First-principles data

formula & space group & case & functional & remark & formation energy relative to that of off-center O on Al's site [eV] \\
\hline
NiAl & Pm$\bar{3}$m & O at a vacancy of Ni near Ni on Al's site & RPBE & not checked against measurements & -1.19 \\